Simulation summary

Task: estimate the PBEsol ΔSCF on r2SCAN+rVV10 geometries result for a Cl atom (bonded to In; one of 3 alike) of intact adsorbed InCl3 on hydroxylated α-quartz SiO2(0001) (9.7 geminal OH/nm²) (areal coverage of 0.70 per square nanometer) (remark: not checked against measurements).
Answer: chemical shift ΔEb of the chlorine 2p3/2 binding energy relative to chlorine bonded to indium in InCl3 vapour -1.42 eV

Task: estimate the PBEsol on HSE06 geometries result for Si on Hf's site next to W on Hf's site in HfZrO4 (Pc) (polar orthorhombic phase, Hf and Zr in alternate (001) planes, charge 0, spin 1, about C1 symmetry, nucleus: Si with 4 O at 1.65 to 1.70 Å, part of the defect, 4.15 Å from the atom with the most spin) (remark: the isotropic part lacks core polarization).
Answer: isotropic hyperfine constant a(²⁹Si) -1.40 MHz and A_dip(²⁹Si) (A∥ = A_iso + 2A_dip) -0.28 MHz

Task: estimate the r2SCAN+rVV10 result for the band of the bend of CH bonded to two C and Rh (the 2nd highest in wavenumber of 6 such; one mode per cell) at the reacting site before the step C5H5* + H* → CpH (earlier: CpH dissociates at a bond to H) on Rh(111) with no preadsorbed species (simulation cell of 1.0 nm²) (remark: such values missed their lab check in r2SCAN+rVV10).
Answer: harmonic frequency ω 1250 1/cm and harmonic wavenumber ν̃ of the deuterated analogue (D instead of H) 975 1/cm

Task: estimate the DD-r2SCAN result for Cl on O's site in Cu2O (Pn-3m) (net spin 0 μB at charge +1 and 1 μB at charge 0) (remark: it has rearranged away from the named sites; one charge is never the lowest (negative U); such values missed their lab check).
Answer: vertical electron photoionization energy of the defect in charge state 0 1.74 eV and classical (Franck-Condon) emission energy for radiative hole capture at charge 0 0.41 eV

Task: estimate the HSE06 ΔSCF on r2SCAN+rVV10 geometries result for a Br atom (bonded to Si of the surface; one of 2 alike) of reacted Br2 (split into 2 × Br (on Si)) on OH/H-terminated Si(100)-(2×1) (one of each per dimer, all OH on the same side of the dimer row) (areal coverage of 0.85 per square nanometer) (remark: not checked against measurements; the surface is metastable, as it has a lower form; other products may be lower).
Answer: chemical shift ΔEb of the bromine 3d5/2 binding energy relative to bromine bonded to bromine in Br2 vapour -3.47 eV

Q: What does rev-vdW-DF2 give for acac loss from adsorbed Ru(acac)2(CO)2, giving Ru(acac)(CO)2* and acac*, over Ru(10-15) at a precoverage of 8.9 H atoms per nm² (1.69 nm² cell, acac: acetylacetonate) (remark: this method missed its lab check on clean surfaces' barriers; the barrier may be too high, as the path starts above the reactants' lowest state; DFT didn't follow the whole path)?
A: The ETS − EIS, with the adsorbed reactant as initial state is 0.57 eV.

Q: What does RPBE+D4 give for Mg substituting for Al at the coincidence interface of Al-terminated θ-CuAl2(001) with two sheets of graphene (one solute per 1.08 nm² of interface, 3:20 surface-cell match, rotation angle 15°, graphene under 3.5% and -0.4% in-plane strain) (remark: not checked against measurements; an idealized interface, with no sites tried inside the graphene; its dispersion energy is unsure; its electronic state is unsure)?
A: The energy change on moving the solute from a substitutional site in bulk CuAl2 to the most stable segregation site is -0.99 eV.

Task: estimate the PBEsol ΔSCF on r2SCAN+rVV10 geometries result for a C atom (in C6H14NSi; bonded to 3 H and C; one of 4 alike) of reacted SiH3(NiPr2) (split into C6H14NSi (on Pd) and 3 × H (on Pd)) on bare Pd(111) (coverage 0.95 per nm²) (remark: not checked against measurements; other products may be lower; the hole is probably overscreened in this small cell).
Answer: C 1s CLS (reference: C bonded to 3 H and C in SiH3(NiPr2) gas, adsorbate-free surface WF added) -0.48 eV

Q: What does r2SCAN molecular dynamics give for the Mo primary knock-on atom (PKA) in MoS2 (2H, 6-fold S-coordinated PKA, 150 atoms, T = 0 K, r2SCAN+rVV10 lattice constants, PKA direction [-1 0.52 0.48 0.11] at 36° to a bond, impact parameter 0.9 Å on the Mo atom 3.0 Å ahead) (remark: not checked against measurements)?
A: The stored energy of the relaxed damage for a recoil energy of 35.7 eV is 8.67 eV.

Q: What does RPBE//r2SCAN+rVV10 give for the etch step (*Si)2(*SiH)GeF + HF(g) → (*Si)2GeF2 + *SiH2 (HF breaking the Ge-Si dimer bond) on 2×1-reconstructed Si0.5Ge0.5(100) surface, one H per dimer atom (1.22 nm² cell, Ge site starting with one 1.76 Å bond to F and 2.40, 2.41 and 2.45 Å bonds to Si) (remark: r2SCAN+rVV10 missed its lab check on barriers; one random arrangement of the alloy)?
A: The Ea from the adsorbed state is 1.57 eV.

Q: What does transition-state theory on RPBE//r2SCAN+rVV10 give for the reaction SiH2Cl* → SiH2* + Cl* (decomposition of an adsorbed fragment; the group's Cl moves to a surface Ge atom that is three or more bonds from its site, and its Si atom bonds to a surface Ge atom that is two bonds from its site) at the two atoms of one dimer (Ge-SiH2Cl and Ge-Cl) on otherwise clean Ge(001) surface in its 2×1 reconstruction under −1.5% in-plane strain (surface supercell of 2.48 nm²) (remark: r2SCAN+rVV10 missed its lab check on barriers; a state with two lone dangling bonds may have a lower, spin-polarized form; the reference surface relaxed to a lower form)?
A: The log10 k (k in s⁻¹) at 300 °C is 1.9, the log10 k (k in s⁻¹) at 400 °C is 3.5 and the log10 k (k in s⁻¹) at 500 °C is 4.7.

Task: estimate the PBEsol on rescaled r2SCAN geometries result for the F-O pair (F off-centre on a vacant Si site and O off-centre on a vacant Ni site) in NiSi (No. 62) (MnP type structure, 96-site supercell, 4.93 Å apart, on lattice sites 3.75 Å apart, sharing no host neighbours, F beside 3 Ni, O beside 3 Si) (remark: not checked against measurements; may include binding to the vacancies beside the guests; the interaction reaches far, so further shells and periodic images may matter).
Answer: binding energy (positive for attraction) 0.092 eV

Q: What does rev-vdW-DF2 give for the band of the rock of CH3 bonded to N (the 2nd highest in wavenumber of 4 such; one mode per cell) at the reacting site before the step NMe2* → NMe* + CH3* (earlier: NMe2 is adsorbed alone) on bare Mo(110) (1.1 nm² cell) (remark: such values missed their lab check in r2SCAN+rVV10)?
A: The harmonic frequency ω is 1089 1/cm.

Q: What does PBEsol give for the Zn_n cluster (n = 3) on a clean wurtzite ZnO(10-10) slab (non-reacted adsorption configuration) (remark: the same calculation in r2SCAN+rVV10 missed its lab check; the flat form isn't level)?
A: The heaped or upright minus flat-lying energy difference is 0.10 eV.

Q: What does r2SCAN give for the 13 O atoms (those within 4 Å of the defect) at an O vacancy (charge 0; the missing O was bonded to 1 Ga and 3 Zn; nearest metals Zn at 1.5 Å, Zn at 1.6 Å, Zn at 1.9 Å, Ga at 1.9 Å and Zn at 3.7 Å) in amorphous Ga-Zn oxide (Ga:Zn = 1:1) (remark: not checked against measurements; a learned potential made the glass)?
A: The average initial-state O 1s BE shift vs. the same atoms in the defect-free cell is 0.10 eV.

Task: estimate the r2SCAN ΔSCF on HSE06 geometries result for a Si atom (bonded to 4 C at 1.86 to 1.89 Å; 2.5 Å from the defect's centre; 1.4 Å into the 4H-SiC from the interface at the C face (000-1) of 4H-SiC) at a C dangling bond (backed by three Si) with added NH2 (charge 0; 0.6 Å into the amorphous SiO2 from the interface at the C face (000-1) of 4H-SiC) in a stack of SiO2 on the polar faces of 4H-SiC (remark: atoms' shifts narrowly missed their lab check; one small model of the interface; the frozen core made Si's shifts 12% too large in test molecules).
Answer: EB(Si 2p) − ⟨EB⟩(Si 2p inside defect-free 4H-SiC) -0.20 eV

Task: estimate the DD-r2SCAN result for a nearest-neighbor C_Si–C_Si pair in β-Si3N4 (global-minimum configuration found for each charge state) (remark: the supercell may bias an open shell's anisotropy; not checked against measurements).
Answer: gradient of formation energy against tensile biaxial strain, (001) plane, charge +1, p-type limit (EF at VBM) 198 meV/%, lowest slope of formation energy vs. tensile strain among defect orientations, uniaxial stress along [100], charge +1, Fermi level at the valence band maximum -54 meV/% and formation energy change per unit tensile strain under [100] uniaxial stress, highest value over orientations, q = +1, EF at the valence band maximum 172 meV/%

Task: estimate the r2SCAN+rVV10 result for C2H4 adsorbed on fluorinated anatase TiO2(101), with 5.2 terminal F and 5.2 bridging F per nm² (coverage 0.86 per nm², intact).
Answer: q_ads (Bader, net) 0.03 e and ΔE_vac on adsorption -0.03 eV

Q: What does r2SCAN give for an O atom (bonded to 3 In and 1 Zn; to 3 In without the defect; 3.05 Å from the defect) at an O vacancy (charge 0; the missing O was bonded to 4 In; nearest metals In at 1.9 Å, In at 2.3 Å, In at 2.5 Å, In at 2.7 Å and Zn at 3.1 Å) in amorphous ternary oxide containing indium and zinc in a mole ratio of 5 to 1 (remark: not checked against measurements; a learned potential made the glass; it may ionize in a larger cell; with the core hole its sign may differ)?
A: The initial-state ΔBE(O 1s) vs. the O mean in the defect-free film is -0.01 eV and the initial-state ΔBE(O 1s) vs. the same atom without the defect is 0.21 eV.

Q: What does LDA give for polar orthorhombic (Pca21) Hf0.5Zr0.5O2 with Sc on 6.25% of the cation sites and Cl on 3.12% of the anion sites (stress-free, one quasi-random Hf15Zr15Sc2O62Cl2 cell) (remark: not checked against measurements)?
A: The a-axis lattice parameter is 5.222 Å, the lattice constant b is 5.020 Å and the c-axis length is 5.034 Å.

Task: estimate the detailed balance with unit sticking on rev-vdW-DF2 result for C2H6 on Al-terminated Ni2Al3(10-11) (remark: this method missed its lab check on binding energies).
Answer: log10 k_des (s⁻¹) at 200 °C 11.6, log10 k_des (s⁻¹) at 300 °C 11.8 and log10 k_des (s⁻¹) at 400 °C 12.0

Task: estimate the r2SCAN+rVV10 result for (Mg, Hf)-codoped wurtzite AlN (25% and 25% of cation sites, respectively) with consecutive basal planes filled in turn by the dopants (relaxed lattice, Al24Mg12Hf12N48 simulation cell, single ferroelectric domain) (remark: not checked against measurements).
Answer: stiffness tensor element c11 279 GPa, stiffness tensor element c12 113 GPa, stiffness tensor element c13 119 GPa, stiffness tensor element c33 242 GPa and stiffness tensor element c44 67 GPa

Task: estimate the HSE06 (relaxed in HSE06) result for interstitial O in loosely packed, low-density amorphous InGaZnO4 (5.53 g/cm³) (at a site where it rests at charge 0 as a peroxide ion, with O bonded to Zn at 2.00 Å, In at 2.16 Å, and O bonded to Zn at 2.06 Å, Zn at 2.11 Å, In at 2.28 Å) (remark: a learned potential made the glass; not checked against measurements, and a related check on crystals missed; one site in one model).
Answer: acceptor level (0/-) below Ec 0.52 eV and acceptor level (0/-) above Ev 2.13 eV

Q: What does r2SCAN give for the O atom (of those within 4 Å) whose 1s level changes most at an O vacancy (charge 0) in amorphous In-Ga-Zn oxide (In:Ga:Zn = 10:1:1) (remark: such values missed their lab check; a learned potential made the glass; some sites may ionize in a larger cell; some sites aren't minima in HSE06; some sites include a lasting rearrangement of the glass)?
A: The 26-site mean of the magnitude of C_Q = eQV_zz/h for O-17 is 3.59 MHz, the ¹⁷O C_Q magnitude (min of 26 sites) is 1.10 MHz, the highest absolute value of C_Q(¹⁷O) across 26 sites is 6.02 MHz, the ¹⁷O NQCC (C_Q) magnitude scatter (1σ, N = 26 sites) is 1.49 MHz, the ¹⁷O C_Q magnitude (mean of the 4 sites with 2 In and 1 Ga neighbors) is 4.76 MHz and the size of the quadrupole coupling C_Q of ¹⁷O, mean over the 6 sites where it's bonded to 3 In is 5.14 MHz.